formula, case, method, remark, "core-level C 1s binding energy (from the vacuum level of the adsorbate-free surface, calibrated to one measured line) [eV]"
"surface of dried amorphous SiO2, with exposed Si atoms under strain and 1.4 free OH per square nanometre", "C atom (bonded to 3 H and C) of intact adsorbed acetic acid, coverage 0.69 per nm²", r²SCAN ΔSCF on r²SCAN+rVV10 geometries, "its lab check passed, but had no case like this; one small patch, and a learned potential made the glass; the surface is metastable, as it has a lower form; at best metastable, as a reacted form is lower", 292.40